Simulation summary

According to ωB97X-D3(BJ), an intermediate of the gas-phase protolysis WH2Cp2 + PH3 → WH(PH2)Cp2 + H2 (singlet, containing the reactant's W–H bond and the product's W–P bond but no other reacting bond) has a scissile W–H bond distance of 1.68 Å, a MBO(W–H) for the bond broken during the reaction of 0.87, a scissile H–P bond distance of 2.51 Å, a MBO(H–P) for the bond broken during the reaction of 0.05, a r(W–P) for the bond made in the reaction of 2.62 Å and a tungsten-phosphorus bond order from Mayer analysis for the bond that the reaction forms of 0.92.

At the ωB97X-D3(BJ) level, the gas-phase conversion of WH(O)Cl3 to WH2(O)Cl2 via protonolysis by H2 with release of HCl shows a W-H distance (new bond, first product) of 1.68 Å, a W–H Mayer bond order in the first product (new bond) of 0.92, a W Hirshfeld charge (first product) of 0.60 e, a r(H–Cl) for the bond formed in the second product of 1.28 Å and a MBO(H–Cl) for the new bond in the second product of 0.99.

According to ωB97X-D3(BJ), the reactant complex of the gas-phase protolysis WH(CH3O)Cp2 + CH3OH → W(CH3O)2Cp2 + H2 (singlet state) has a scissile W–H bond distance of 1.69 Å, a MBO(W–H) for the bond broken during the reaction of 0.88, a scissile H–O bond distance of 0.99 Å, a MBO(H–O) for the bond broken during the reaction of 0.92, a r(W–O) for the bond made in the reaction of 3.89 Å and a tungsten-oxygen bond order from Mayer analysis for the bond that the reaction forms of 0.04.

At the DFT-r2SCAN level, the W_Ru + H_i defect complex in Ru (#194) (supercell with 96 lattice sites) shows a d(W–H) in the lowest-energy structure found of 3.32 Å.